[RPBE] interstitial F in the coincidence interface between Ta-terminated WC-type TaN(0001) and Si-terminated CoSi2(111), one solute per 0.86 nm² of interface, lattice-matched at 7:12 surface cells with a 10.9° twist, mismatch strain of -2.2% and -2.2% taken up by TaN (remark: not checked against measurements; an idealized interface, with no sites tried inside the TaN): ground-state-site segregation energy from an interstitial site in bulk CoSi2 (negative if energetically favourable) = -1.90 eV